Cd5SSe2Te2 [R3m] was studied in M05, where its computed lowest direct band-gap energy E_dir equals 2.027 eV. Within PBEsol, Mn2OSe [Fdd2] (remark: doubtful: it relaxed to a cell whose proportions differ from the given one's by over 8%) is found to have a mean atomic volume of 15.9 Å³/atom. 2H-barium nickelate was studied in LAK, where its computed lowest direct band-gap energy E_dir equals 1.954 eV. VSSe [P3m1] was studied in MS-B86bl, where its DOS within ~0.4 eV of EF equals 0.257 states/eV per atom, its spin polarisation near the Fermi level equals -26.99 % and its largest atomic spin magnetic moment equals 1.032 Bohr magnetons. ordered Ge0.5Si0.5C [P-4m2] (at 8 GPa) was studied in PBEsol, where its isotropically averaged refractive index n(λ → ∞) equals 2.726. Ca4LaB3O10 [Cm] (at 10 GPa) was studied in r2SCAN+D3(BJ)-ATM+SOC, where its computed lowest direct band-gap energy E_dir equals 5.359 eV. Within PBEsol, BeMn3Se4 [R3m] (remark: not the ground state) is found to have a mean atomic volume of 22.3 Å³/atom. Within PBEsol, RhRu [Pm-3m] is found to have a DOS within ~0.2 eV of EF of 2.099 states/eV per atom, an average band velocity magnitude at EF of 3.017 10⁵ m/s, a spin polarisation near the Fermi level of -9.70 % and a largest atomic spin magnetic moment of 0.258 Bohr magnetons. Bi2O2Te [I4/mmm] (-0.8% biaxial strain in the (001) plane) was studied in MACE-MPA-0 (machine-learned potential) (remark: without LO-TO splitting), where its top zone-centre optical mode equals 407 cm⁻¹. Within r2SCAN, Cd3HgZn2Se6 [P3m1] is found to have a mean atomic volume of 26.8 Å³/atom. Sn5Pb3O12 [P1] was studied in MACE-MPA-0 (machine-learned potential), where its transverse sound velocity vt of the polycrystalline aggregate equals 2.062 km s⁻¹ and its θD from elastic constants equals 274.7 K. Ta5NbC6 [P-62m] was studied in PBEsol (remark: doubtful: the cell and its end members may not have kept one structure), where its enthalpy of mixing ΔH_mix from the P-62m end members TaC and NbC equals -13.56 meV/atom.